With r²SCAN+rVV10, we obtain for the reaction O-H* + MoCl5 → O-MoCl4* + HCl at a full inhibitor layer of tris(dimethylamino)(methyl)silane (bound by SiMe(NMe2)3 + H* → SiC5H15N2* + C2H7N; 1.4 per nm²) on amorphous SiO2 with 4.1 OH per nm² (1.45 nm² cell) (remark: not checked against measurements; from a constrained structure, not a true saddle; one patch of a glass that a learned potential made; the slab has a lower form) a transition-state energy referenced to the reactants at infinite separation of -0.16 eV and an inhibitor-induced shift in transition-state energy (inhibited minus uninhibited surface, each at its best site) of 0.25 eV.